Simulation summary

1. orthorhombic Mn2PdAu3 (space group Cmmm, orthorhombic): DFT-PBEsol volume 15.5 Å^3/atom
2. W2RuPt2Si4 (space group P3m1): hybrid DFT (HSE06) calculated electronic band gap 0.00 eV
3. Y6IrTeSe (space group P-62c): DFT-PBEsol calculated electronic band gap 0.00 eV
4. Li2CdGeTe4 (space group I-42m): PET-OMat-S (machine-learned potential) elastic stiffness constant C44 14.98 GPa, polycrystalline Poisson's ratio ν (Hill average) 0.304, vL (polycrystal) 3.014 km/s, transverse acoustic velocity vT in polycrystalline form 1.600 km/s, Debye temperature from elastic wave velocities 167.8 K
5. tetragonal Co8Ga (space group I4/mmm, tetragonal): hybrid DFT (HSE06) calculated electronic band gap 0.00 eV
6. Ba4NiTaO8 (space group Cmmm): SevenNet-0 (machine-learned potential) volume 16.4 Å^3/atom
7. tetragonal Fe3B2 (space group P4/mbm, tetragonal): PET-OMat-S (machine-learned potential) lowest zone-centre optic mode frequency (negative when imaginary) 164.0 cm-1
8. tetragonal ordered Cs0.5Rb1.5S (space group P-4m2, tetragonal): DFT (r2SCAN) E_f -1.21 eV per atom
9. tetragonal TaCrIr6 (space group P4/mmm, tetragonal): DFT (r2SCAN) volume 14.4 Å^3/atom
10. orthorhombic SnPtO4 (space group Cmmm, orthorhombic), ε_biax = +1.5% in the (100) plane: DFT (r2SCAN) longest Pt–neighbour distance in the first coordination sphere 2.042 Å, strain along the (100) plane normal -0.496 %
11. rhombohedral Hg5Zn2Se3Te4 (space group R3m, rhombohedral): PET-OMAD-S (machine-learned potential) elastic stiffness constant C44 12.72 GPa, polycrystalline Poisson's ratio ν (Hill average) 0.358, vL (polycrystal) 2.975 km/s, transverse acoustic velocity vT in polycrystalline form 1.400 km/s, Debye temperature from elastic wave velocities 150.7 K
12. orthorhombic SrMg2Ag (space group Cmcm, orthorhombic): LAK (remark: doubtful: it includes the strain energy of another functional's geometry) E_f -0.14 eV per atom
13. PbAl2HfO6 (space group Amm2): CAM-B3LYP calculated min. direct gap 7.845 eV, optical transition energy (median) 12.91 eV
14. rhombohedral ordered Mg1.5Zn0.5VO4 (space group R-3m, rhombohedral), uniaxially strained by +2.4% along [0001]: LAK net magnetic moment μ 0.14 μB/atom
15. RuPd4PtSi3 (space group Amm2): DFT-PBEsol calculated electronic band gap 0.00 eV
16. Er2SbSe (space group R-3m): PET-OMat-S (machine-learned potential) isotropic shear modulus μ (Hill approximation) 34.03 GPa, E_Hill 87.07 GPa, elastic stiffness constant C11 108.4 GPa, elastic stiffness constant C12 34.97 GPa, elastic stiffness constant C13 52.93 GPa, elastic stiffness constant C33 93.78 GPa